crystal	space group	case	method	remark	result	observed
α-quartz silicon dioxide	-	C(i) center, total magnetic moment 1 μB for q = -1 and 0 μB for q = -2	r2SCAN meta-GGA	this method missed its lab check	transition level above valence band (-1/-2) 6.01 eV; transition level below conduction band (-1/-2) 0.60 eV	-
alpha-Al2O3	R-3c	B on Al's site	r2SCAN with HSE06 band edges + a polaron self-interaction correction	the host's gap may be too narrow	transition level above valence band (+1/0) 1.87 eV; transition level below conduction band (+1/0) 6.24 eV	-
hexagonal boron nitride	-	Al(i) center	G0W0 from r2SCAN + r2SCAN+rVV10 relaxation energies	a lower state may be missing; an unsure finite-size correction; the host's gap may be too narrow; not converged with the cell's size; not checked against measurements	transition level above valence band (+3/+1) 1.91 eV	-
4H-silicon carbide	-	Sr(Si) center, Wyckoff 2a site, 4-fold coordinated by C, mean neighbour distance 1.88 Å	DD-RSH-CAM	-	transition level above valence band (-1/-2) 1.95 eV; transition level below conduction band (-1/-2) 1.39 eV	-
Be_Sn in free-standing monolayer 1T-SnS2	-	-	dielectric-dependent range-separated hybrid r2SCAN	one charge is never the lowest in HSE06 (negative U); such values missed their lab check	transition level above valence band (0/-1) 2.91 eV; transition level below conduction band (0/-1) 0.67 eV; transition level relative to the vacuum level (0/-1) -5.11 eV; transition level above valence band (-1/-2) 2.51 eV; transition level below conduction band (-1/-2) 1.08 eV; transition level relative to the vacuum level (-1/-2) -5.52 eV	-
interstitial hydrogen within the layer of free-standing single-layer 2H-WS2	-	-	rev-vdW-DF2	depends on the cell's size; the same atoms are lower as another defect; such values missed their lab check	transition level above valence band (0/-1) 2.11 eV; transition level below conduction band (0/-1) -0.24 eV; transition level relative to the vacuum level (0/-1) -3.82 eV	-
cubic scandia	-	Mg(i) center	DD-RSH-CAM	a lower state may be missing; the carriers may be the host's own; the host's gap may be too wide; this method missed its lab check	transition level above valence band (+2/+1) 5.80 eV; transition level below conduction band (+2/+1) 1.48 eV; transition level above valence band (+1/0) 6.13 eV; transition level below conduction band (+1/0) 1.15 eV	-
bixbyite indium(III) oxide	Ia-3	Sc(In) center, lowest-energy structure taken separately for each charge	HSE06 hybrid DFT	not checked against measurements	transition level above valence band (+1/0) 0.16 eV; pressure coefficient of the transition level's height above the valence band (+1/0) -13 meV/GPa; pressure coefficient of the transition level's depth below the conduction band (+1/0) 51 meV/GPa	-
zinc-blende gallium(III) arsenide	-	Fe(Ga) center	HSE06 hybrid DFT	spin-orbit coupling matters here, and is left out; less sure for a partly filled d or f shell; this method missed its lab check	transition level above valence band (0/-1) 0.37 eV; transition level below conduction band (0/-1) 0.98 eV	GaAs (F-43m): defect level above the valence band 0.59 eV (for Fe, 300 K, acceptor), defect level below the conduction band 0.85 eV (for Fe, 218 K, acceptor, substitutional, DLOS)
cubic boron arsenide	F-43m	Si(B) center	r2SCAN with HSE06 band edges + a hydrogenic model with r2SCAN's band mass	this method missed its lab check	transition level above valence band (+1/0) 1.78 eV; transition level below conduction band (+1/0) 0.05 eV	-
Bi_Mo in free-standing monolayer 2H-MoS2	-	-	r2SCAN+rVV10 with spin–orbit coupling	such values missed their lab check	transition level above valence band (+1/0) 0.02 eV; transition level below conduction band (+1/0) 1.71 eV; transition level relative to the vacuum level (+1/0) -6.10 eV; transition level above valence band (0/-1) 0.90 eV; transition level below conduction band (0/-1) 0.83 eV; transition level relative to the vacuum level (0/-1) -5.23 eV	-
beta-silicon nitride	-	Pd(Si) center, lowest-energy structure taken separately for each charge	r2SCAN meta-GGA	the spin is unsure; not checked against measurements	transition level above valence band (0/-1) 1.07 eV; pressure coefficient of the transition level's height above the valence band (0/-1) 23 meV/GPa; pressure coefficient of the transition level's depth below the conduction band (0/-1) -9 meV/GPa	-
wurtzite cadmium selenide	P63mc	Sb(Cd) center	DD-RSH-CAM	spin-orbit coupling matters here, and is left out; a charge may not be stable	transition level above valence band (+3/+2) 0.21 eV; transition level below conduction band (+3/+2) 1.90 eV	-
diamond cubic silicon	-	Au(Si) center, lowest-energy structure taken separately for each charge	HSE06 hybrid DFT	the spin is unsure	transition level above valence band (0/-1) 0.61 eV; pressure coefficient of the transition level's height above the valence band (0/-1) -2 meV/GPa; pressure coefficient of the transition level's depth below the conduction band (0/-1) -15 meV/GPa	Si (Fd-3m): defect level above the valence band 0.57 eV (for Au, acceptor (0/-))
HZO	Pc	Al(Hf)–C(O) complex, atomically ordered alloy, global-minimum geometry for each charge state q	DD-r2SCAN	the pair may not be bound; its two charges lie on unlike sites or axes; not checked against measurements	transition level above valence band (0/-3) 3.99 eV; pressure coefficient of the transition level's height above the valence band (0/-3) 7 meV/GPa; pressure coefficient of the transition level's depth below the conduction band (0/-3) 7 meV/GPa	-
baddeleyite (zirconium dioxide)	-	C(O)–C(O) complex, lowest-energy structure taken separately for each charge	HSE06 hybrid DFT	its two charges lie on unlike sites or axes; not checked against measurements	transition level above valence band (+1/0) 3.68 eV; pressure coefficient of the transition level's height above the valence band (+1/0) 39 meV/GPa; pressure coefficient of the transition level's depth below the conduction band (+1/0) -43 meV/GPa	-
wurtzite AlN	P63mc	P on Al's site, in its lowest form at each charge	HSE06 hybrid DFT	not checked against measurements	transition level above valence band (+2/0) 4.02 eV; pressure coefficient of the transition level's height above the valence band (+2/0) 25 meV/GPa; pressure coefficient of the transition level's depth below the conduction band (+2/0) 19 meV/GPa	-
F_Se in free-standing monolayer 2H-MoSe2	-	-	r2SCAN+rVV10	such values missed their lab check	transition level above valence band (+1/0) 0.77 eV; transition level below conduction band (+1/0) 0.80 eV; transition level relative to the vacuum level (+1/0) -4.81 eV; transition level above valence band (0/-1) 1.76 eV; transition level below conduction band (0/-1) -0.19 eV; transition level relative to the vacuum level (0/-1) -3.82 eV	-
an adatom of Ti on free-standing monolayer 1T-HfS2	-	-	HSE06 hybrid DFT	depends on the cell's size; a charge is only barely stable; such values missed their lab check	transition level above valence band (0/-1) 2.09 eV; transition level below conduction band (0/-1) 0.09 eV; transition level relative to the vacuum level (0/-1) -4.97 eV	-
As2Se3	C2/m	interstitial Cl	r2SCAN+rVV10 with HSE06 band edges	a lower state may be missing; not converged with the cell's size; this method missed its lab check	transition level above valence band (+1/-1) 0.54 eV; transition level below conduction band (+1/-1) 0.52 eV	-
nitrogen incorporated in place of oxygen in an amorphous In-Zn-O network (In-to-Zn ratio of 2 to 1)	-	at an O site originally bonded to Zn at 1.87 Å, In at 2.04 Å, Zn at 2.05 Å	HSE06 hybrid DFT	a learned potential made the glass; not checked against measurements, and a related check on crystals missed; one site in one model	transition level above valence band (+1/-1) 1.67 eV	-
substrate-free 1L 2H-MoTe2 with one In adatom	-	-	dielectric-dependent range-separated hybrid r2SCAN	the defect holds the carrier little better than the perfect sheet does; a charge is only barely stable; such values missed their lab check	transition level above valence band (0/-1) 1.77 eV; transition level below conduction band (0/-1) 0.14 eV; transition level relative to the vacuum level (0/-1) -3.63 eV	-
normal spinel magnesium aluminum oxide	-	B(O) center	r2SCAN with HSE06 band edges	the host's gap may be too narrow	transition level above valence band (0/-1) 5.47 eV; transition level below conduction band (0/-1) 1.71 eV; transition level above valence band (-1/-2) 6.28 eV; transition level below conduction band (-1/-2) 0.91 eV	-
cubic aluminum arsenide	-	Ta(i) center	HSE06 hybrid DFT	a lower state may be missing; spin-orbit coupling matters here, and is left out; less sure for a partly filled d or f shell; this method missed its lab check	transition level above valence band (+2/+1) 1.12 eV; transition level below conduction band (+2/+1) 0.97 eV; transition level above valence band (+1/0) 1.61 eV; transition level below conduction band (+1/0) 0.48 eV	-
α-germanium monotelluride	-	C(i) center	HSE06 + a hydrogenic model with r2SCAN's band mass	a lower state may be missing; spin-orbit coupling matters here, and is left out; this method missed its lab check	transition level above valence band (0/-1) 0.00 eV; transition level below conduction band (0/-1) 0.72 eV; transition level above valence band (-1/-2) 0.00 eV; transition level below conduction band (-1/-2) 0.72 eV	-
zinc-blende InP	F-43m	H on P's site	DD-RSH-CAM	-	transition level above valence band (+2/0) 0.69 eV; transition level below conduction band (+2/0) 0.76 eV	-
anatase titania	-	Pt(i) center	HSE06 hybrid DFT	a lower state may be missing; spin-orbit coupling matters here, and is left out; less sure for a partly filled d or f shell; the host's gap is unsure; this method missed its lab check	transition level above valence band (+4/+2) 1.98 eV; transition level below conduction band (+4/+2) 1.71 eV	-
ferroelectric orthorhombic hafnia	-	W(Hf) center, lowest-energy structure taken separately for each charge	r2SCAN meta-GGA	not checked against measurements	transition level above valence band (+1/0) 2.74 eV; pressure coefficient of the transition level's height above the valence band (+1/0) 12 meV/GPa; pressure coefficient of the transition level's depth below the conduction band (+1/0) -1 meV/GPa	-
zircon (ZrSiO4)	-	La(Zr) center, lowest-energy structure taken separately for each charge	HSEsol	not checked against measurements	transition level above valence band (0/-1) 0.43 eV; pressure coefficient of the transition level's height above the valence band (0/-1) -3 meV/GPa; pressure coefficient of the transition level's depth below the conduction band (0/-1) 28 meV/GPa	-
an extra Li atom in amorphous Si4O5N2	-	mean over cells' lowest sites	PBEsol on r2SCAN geometries	not checked against measurements; a learned potential made the glass; charge or spin leaves the guest in some cells	transition level above valence band (+1/0) 2.69 eV	-
rhombohedral antimony(III) telluride	R-3m	O(i) center	HSE06 hybrid DFT	an unsure finite-size correction; a lower state may be missing; spin-orbit coupling matters here, and is left out; this method missed its lab check	transition level above valence band (0/-2) 0.06 eV; transition level below conduction band (0/-2) 0.37 eV	-
hexagonal La2O3	P-3m1	W on La's site	r2SCAN with HSE06 band edges	spin-orbit coupling matters here, and is left out; less sure for a partly filled d or f shell; r2SCAN misplaces the host's 4f levels; the host's gap may be too narrow	transition level above valence band (+3/+2) 3.26 eV; transition level below conduction band (+3/+2) 2.03 eV; transition level above valence band (+2/0) 3.62 eV; transition level below conduction band (+2/0) 1.67 eV; transition level above valence band (0/-1) 4.19 eV; transition level below conduction band (0/-1) 1.09 eV	-